clean Si(100)-p(2×2) buckled-dimer surface after addition of 3.4 HBr per nm², recoil ejection of Br from the surface, 1.18 nm² slab at 0 K, outermost Br launched along the outward normal, 1 bond to substrate Si
functional: DFT (r2SCAN)
remark: this method missed its lab check on differences between elements' cohesive energies
energy cost of removing a neutral bromine atom with all atomic positions fixed: 3.65 eV